Simulation summary

Cr4Bi3YO12 [Pm, no. 6]
functional: r²SCAN+U and HSE06
remark: signs depend on the cell's orientation
piezoelectric stress coefficient (e11): -0.17 C/m²
piezoelectric stress coefficient (e12): -0.06 C/m²
piezoelectric stress coefficient (e13): 0.57 C/m²
piezoelectric stress coefficient (e15): -0.33 C/m²
piezoelectric stress coefficient (e24): -0.49 C/m²
piezoelectric stress coefficient (e26): 0.76 C/m²

IrAg3F7 [Cm, no. 8]
functional: PBEsol+U
remark: signs depend on the cell's orientation
piezoelectric stress coefficient (e11): 0.06 C/m²
piezoelectric stress coefficient (e12): 0.31 C/m²
piezoelectric stress coefficient (e13): 0.31 C/m²
piezoelectric stress coefficient (e15): -0.21 C/m²
piezoelectric stress coefficient (e24): 0.23 C/m²
piezoelectric stress coefficient (e26): 0.08 C/m²

CuBO2 [I-42d, no. 122]
functional: DFT-r2SCAN
remark: signs depend on the cell's orientation
piezoelectric stress coefficient (e14): -0.06 C/m²
piezoelectric stress coefficient (e36): -0.61 C/m²

GaZnCuSe3 [Cm, no. 8]
functional: DFT-r2SCAN
remark: signs depend on the cell's orientation
piezoelectric stress coefficient (e11): 0.03 C/m²
piezoelectric stress coefficient (e12): -0.08 C/m²
piezoelectric stress coefficient (e13): 0.01 C/m²
piezoelectric stress coefficient (e15): 0.02 C/m²
piezoelectric stress coefficient (e24): 0.04 C/m²
piezoelectric stress coefficient (e26): -0.05 C/m²

CaFe4P4O16 [P1, no. 1]
functional: r²SCAN+U and HSE06
remark: signs depend on the cell's orientation
piezoelectric stress coefficient (e11): -0.29 C/m²
piezoelectric stress coefficient (e12): -0.53 C/m²
piezoelectric stress coefficient (e13): -0.26 C/m²
piezoelectric stress coefficient (e14): 0.21 C/m²
piezoelectric stress coefficient (e15): 0.04 C/m²
piezoelectric stress coefficient (e16): 0.28 C/m²

HgAg2GeTeS3 [Cm, no. 8]
functional: r²SCAN+rVV10 and r²SCAN
remark: signs depend on the cell's orientation
piezoelectric stress coefficient (e11): -0.02 C/m²
piezoelectric stress coefficient (e12): 0.37 C/m²
piezoelectric stress coefficient (e13): 0.27 C/m²
piezoelectric stress coefficient (e15): 0.32 C/m²
piezoelectric stress coefficient (e24): -0.52 C/m²
piezoelectric stress coefficient (e26): 0.04 C/m²

TeO2 [C2, no. 5]
functional: DFT-r2SCAN
remark: signs depend on the cell's orientation
piezoelectric stress coefficient (e34): -1.98 C/m²
piezoelectric stress coefficient (e36): 0.18 C/m²

ZnBeSi2P4 [I-4, no. 82]
functional: DFT-r2SCAN
remark: signs depend on the cell's orientation
piezoelectric stress coefficient (e14): 0.11 C/m²
piezoelectric stress coefficient (e15): -0.01 C/m²
piezoelectric stress coefficient (e31): 0.01 C/m²
piezoelectric stress coefficient (e36): 0.11 C/m²

SnAg2SrSeS3 [P1, no. 1]
functional: r²SCAN+rVV10 and r²SCAN
remark: signs depend on the cell's orientation
piezoelectric stress coefficient (e21): -0.12 C/m²
piezoelectric stress coefficient (e22): -0.08 C/m²
piezoelectric stress coefficient (e23): -0.03 C/m²
piezoelectric stress coefficient (e24): 0.06 C/m²
piezoelectric stress coefficient (e25): 0.02 C/m²
piezoelectric stress coefficient (e26): 0.08 C/m²

GaInZnSe2S2 [P1, no. 1]
functional: DFT-r2SCAN
remark: signs depend on the cell's orientation
piezoelectric stress coefficient (e11): -0.04 C/m²
piezoelectric stress coefficient (e12): -0.02 C/m²
piezoelectric stress coefficient (e13): -0.04 C/m²
piezoelectric stress coefficient (e14): 0.14 C/m²
piezoelectric stress coefficient (e15): -0.08 C/m²
piezoelectric stress coefficient (e16): 0.01 C/m²

TaMg2LaN4 [Pmn21, no. 31]
functional: DFT-r2SCAN
remark: signs depend on the cell's orientation
piezoelectric stress coefficient (e15): 0.12 C/m²
piezoelectric stress coefficient (e24): 0.57 C/m²
piezoelectric stress coefficient (e31): 0.53 C/m²
piezoelectric stress coefficient (e32): 0.52 C/m²
piezoelectric stress coefficient (e33): -1.09 C/m²

Al2CaSr5O8F2 [Fmm2, no. 42]
functional: DFT-r2SCAN
remark: signs depend on the cell's orientation
piezoelectric stress coefficient (e15): -0.10 C/m²
piezoelectric stress coefficient (e24): -0.20 C/m²
piezoelectric stress coefficient (e31): -0.03 C/m²
piezoelectric stress coefficient (e32): -0.25 C/m²
piezoelectric stress coefficient (e33): 0.34 C/m²

CaHPO4·2H2O [Cc]
functional: r²SCAN+rVV10 and r²SCAN
remark: signs depend on the cell's orientation
piezoelectric stress coefficient (e11): 0.23 C/m²
piezoelectric stress coefficient (e12): 0.05 C/m²
piezoelectric stress coefficient (e13): 0.06 C/m²
piezoelectric stress coefficient (e15): 0.04 C/m²
piezoelectric stress coefficient (e24): -0.03 C/m²
piezoelectric stress coefficient (e26): 0.03 C/m²

Cr2YSr3O8 [P1, no. 1]
functional: r²SCAN+U and HSE06
remark: signs depend on the cell's orientation
piezoelectric stress coefficient (e21): 0.00 C/m²
piezoelectric stress coefficient (e22): -0.58 C/m²
piezoelectric stress coefficient (e23): -0.07 C/m²
piezoelectric stress coefficient (e24): 0.14 C/m²
piezoelectric stress coefficient (e25): -0.05 C/m²
piezoelectric stress coefficient (e26): -0.09 C/m²

CdGeAsP [Cc]
functional: DFT-r2SCAN
remark: signs depend on the cell's orientation
piezoelectric stress coefficient (e31): 0.14 C/m²
piezoelectric stress coefficient (e32): -0.13 C/m²
piezoelectric stress coefficient (e33): 0.00 C/m²
piezoelectric stress coefficient (e35): 0.00 C/m²

MoCdTeO6 [P-421m, no. 113]
functional: r²SCAN+rVV10 and r²SCAN
remark: signs depend on the cell's orientation
piezoelectric stress coefficient (e14): -0.70 C/m²
piezoelectric stress coefficient (e36): -0.26 C/m²

BaGeSe2 [Pmc21, no. 26]
functional: r²SCAN+rVV10 and r²SCAN
remark: signs depend on the cell's orientation
piezoelectric stress coefficient (e15): -0.29 C/m²
piezoelectric stress coefficient (e24): -0.09 C/m²
piezoelectric stress coefficient (e31): -0.09 C/m²
piezoelectric stress coefficient (e32): -0.15 C/m²
piezoelectric stress coefficient (e33): -0.13 C/m²

ZnCdS2 [Cm, no. 8]
functional: DFT-r2SCAN
remark: signs depend on the cell's orientation
piezoelectric stress coefficient (e31): 0.07 C/m²
piezoelectric stress coefficient (e32): -0.19 C/m²
piezoelectric stress coefficient (e33): 0.10 C/m²
piezoelectric stress coefficient (e35): -0.15 C/m²

YMn3B4O12 [R3, no. 146]
functional: r²SCAN+U and HSE06
remark: signs depend on the cell's orientation
piezoelectric stress coefficient (e11): 0.53 C/m²
piezoelectric stress coefficient (e14): 0.00 C/m²
piezoelectric stress coefficient (e15): -0.11 C/m²
piezoelectric stress coefficient (e22): 0.13 C/m²
piezoelectric stress coefficient (e31): 0.23 C/m²
piezoelectric stress coefficient (e33): 0.21 C/m²

Zn4KSb3O12 [R3, no. 146]
functional: DFT-r2SCAN
remark: signs depend on the cell's orientation
piezoelectric stress coefficient (e11): -0.37 C/m²
piezoelectric stress coefficient (e14): -0.05 C/m²
piezoelectric stress coefficient (e15): 0.06 C/m²
piezoelectric stress coefficient (e22): 0.20 C/m²
piezoelectric stress coefficient (e31): 0.09 C/m²
piezoelectric stress coefficient (e33): -0.06 C/m²

CrGaMn2O6 [P1, no. 1]
functional: r²SCAN+U and HSE06
remark: signs depend on the cell's orientation
piezoelectric stress coefficient (e21): 0.31 C/m²
piezoelectric stress coefficient (e22): -0.10 C/m²
piezoelectric stress coefficient (e23): 0.26 C/m²
piezoelectric stress coefficient (e24): -0.54 C/m²
piezoelectric stress coefficient (e25): 0.00 C/m²
piezoelectric stress coefficient (e26): -0.41 C/m²

CoGaV3Se8 [R3m]
functional: r²SCAN and PBEsol+U
remark: signs depend on the cell's orientation
piezoelectric stress coefficient (e15): -0.07 C/m²
piezoelectric stress coefficient (e22): -0.02 C/m²
piezoelectric stress coefficient (e31): 0.01 C/m²
piezoelectric stress coefficient (e33): 0.11 C/m²

LiMnBO3 [P-6]
functional: r²SCAN+U and HSE06
remark: signs depend on the cell's orientation
piezoelectric stress coefficient (e11): 0.01 C/m²
piezoelectric stress coefficient (e22): 0.43 C/m²

TiCrO3 [P1, no. 1]
functional: r²SCAN+U and HSE06
remark: signs depend on the cell's orientation
piezoelectric stress coefficient (e31): 0.09 C/m²
piezoelectric stress coefficient (e32): -0.13 C/m²
piezoelectric stress coefficient (e33): 0.16 C/m²
piezoelectric stress coefficient (e34): -0.06 C/m²
piezoelectric stress coefficient (e35): -0.22 C/m²
piezoelectric stress coefficient (e36): -0.09 C/m²

RuCaO3 [P6322, no. 182]
functional: PBEsol+U
remark: signs depend on the cell's orientation
piezoelectric stress coefficient (e14): 0.04 C/m²
piezoelectric stress coefficient (e25): 0.03 C/m²
piezoelectric stress coefficient (e36): -0.17 C/m²

MoLu2O6 [I-42m, no. 121]
functional: DFT-r2SCAN
remark: signs depend on the cell's orientation
piezoelectric stress coefficient (e14): -0.31 C/m²
piezoelectric stress coefficient (e36): -0.15 C/m²

CaHfS3O12 [R3c, no. 161]
functional: DFT-r2SCAN
remark: signs depend on the cell's orientation
piezoelectric stress coefficient (e15): 0.01 C/m²
piezoelectric stress coefficient (e22): 0.06 C/m²
piezoelectric stress coefficient (e31): 0.07 C/m²
piezoelectric stress coefficient (e33): 0.13 C/m²

BaAs2F12 [P1, no. 1]
functional: r²SCAN+rVV10 and r²SCAN
remark: signs depend on the cell's orientation
piezoelectric stress coefficient (e31): 0.02 C/m²
piezoelectric stress coefficient (e32): -0.01 C/m²
piezoelectric stress coefficient (e33): 0.03 C/m²
piezoelectric stress coefficient (e34): 0.00 C/m²
piezoelectric stress coefficient (e35): -0.03 C/m²
piezoelectric stress coefficient (e36): 0.00 C/m²

rhombohedral CsGeCl3 [R3m]
functional: r²SCAN+rVV10 and r²SCAN
remark: signs depend on the cell's orientation
piezoelectric stress coefficient (e15): -0.23 C/m²
piezoelectric stress coefficient (e22): 0.14 C/m²
piezoelectric stress coefficient (e31): -0.39 C/m²
piezoelectric stress coefficient (e33): -0.44 C/m²

HgCd2Te2Se [Cmc21]
functional: r²SCAN+rVV10 and r²SCAN
remark: signs depend on the cell's orientation
piezoelectric stress coefficient (e15): -0.10 C/m²
piezoelectric stress coefficient (e24): -0.07 C/m²
piezoelectric stress coefficient (e31): -0.24 C/m²
piezoelectric stress coefficient (e32): -0.18 C/m²
piezoelectric stress coefficient (e33): 0.18 C/m²

TaRhNiO6 [P42nm, no. 102]
functional: r²SCAN+U and HSE06
remark: signs depend on the cell's orientation
piezoelectric stress coefficient (e15): 0.07 C/m²
piezoelectric stress coefficient (e31): 1.27 C/m²
piezoelectric stress coefficient (e33): -0.60 C/m²

La3Y13O24 [C2]
functional: DFT-r2SCAN
remark: signs depend on the cell's orientation
piezoelectric stress coefficient (e14): -0.01 C/m²
piezoelectric stress coefficient (e16): -0.11 C/m²
piezoelectric stress coefficient (e21): -0.12 C/m²
piezoelectric stress coefficient (e22): -0.09 C/m²
piezoelectric stress coefficient (e23): 0.02 C/m²
piezoelectric stress coefficient (e25): 0.01 C/m²